First-principles data

[DFT (r2SCAN)] Ba₂CuPd₃Zn₄ (C222, orthorhombic): mean density of states in a window of roughly ±0.2 eV centred on EF = 0.434 states/eV per atom
[DFT-PBEsol] CaLaGaPb (Amm2, orthorhombic): mean density of states in a window of roughly ±0.2 eV centred on EF = 0.592 states/eV per atom, average electron speed at the Fermi level = 3.047 10⁵ m/s, isotropic shear modulus μ (Hill approximation) = 27.19 GPa, VRH Young's modulus = 68.87 GPa, Poisson's ratio from the Hill-averaged bulk and shear moduli = 0.266, longitudinal wave velocity of the polycrystalline aggregate = 3.627 km/s
[HISS] CeSi₂ (I4₁/amd, tetragonal), constrained to the PuSi₂ lattice: mean density of states in a window of roughly ±0.2 eV centred on EF = 0.802 states/eV per atom
[DFT (LDA)] ScAlSb2 (P63mc): mean density of states in a window of roughly ±0.2 eV centred on EF = 0.201 states/eV per atom
[vdW-DF3-opt2] FeSi (Pm-3m), +1.5% biaxial strain in the (111) plane, other dimensions held (remark: doubtful: the k-mesh, or the interpolation on it, may be too coarse): mean density of states in a window of roughly ±0.2 eV centred on EF = 0.368 states/eV per atom, average electron speed at the Fermi level = 1.692 10⁵ m/s
[OFR2] TiCo₄Pt (F-43m, cubic), biaxial ε∥ = -0.5%, (111) plane (remark: doubtful): mean density of states in a window of roughly ±0.2 eV centred on EF = 1.362 states/eV per atom, electron spin polarization in an energy window around EF = -71.96 %, maximum local spin moment = 1.531 μ_B
[DFT (LDA)] VCrPt₆ (P4/mmm, tetragonal), biaxial ε∥ = -1.5%, (001) plane: mean density of states in a window of roughly ±0.2 eV centred on EF = 0.978 states/eV per atom, electron spin polarization in an energy window around EF = 57.01 %, maximum local spin moment = 2.861 μ_B
[r²SCAN+rVV10] ZrMnTe₄ (P-3m1, trigonal), constrained to the TiMnTe₄ lattice: mean density of states in a window of roughly ±0.2 eV centred on EF = 0.422 states/eV per atom, electron spin polarization in an energy window around EF = 51.39 %, maximum local spin moment = 3.533 μ_B
[HISS] Co₂RuSi₂ (R3m, rhombohedral), constrained to the Co₂NiSi₂ lattice: mean density of states in a window of roughly ±0.2 eV centred on EF = 0.222 states/eV per atom, electron spin polarization in an energy window around EF = -20.77 %, maximum local spin moment = 1.409 μ_B
[SCAN] PdAuAg2Ga6 (P2): mean density of states in a window of roughly ±0.2 eV centred on EF = 0.310 states/eV per atom
[r²SCAN+SOC] NbAu₅ (Cmmm, orthorhombic): mean density of states in a window of roughly ±0.2 eV centred on EF = 0.796 states/eV per atom
[DFT-PBEsol] ScRhGe (P-62m, hexagonal), +1.6% strain along [11-20], no Poisson relaxation: mean density of states in a window of roughly ±0.2 eV centred on EF = 0.429 states/eV per atom, E(ε) − E(0) = 3.267 meV per atom, uniaxial normal stress (compression negative) = 4.008 GPa